Simulation summary

formula, space group, method, remark, energy of mixing from ZrTaNb6 and ZrVNb6 in the Amm2 structure [meV/atom]
Zr2TaVNb12, Imm2, HSE06, doubtful: it includes the strain energy of another functional's geometry, -1.446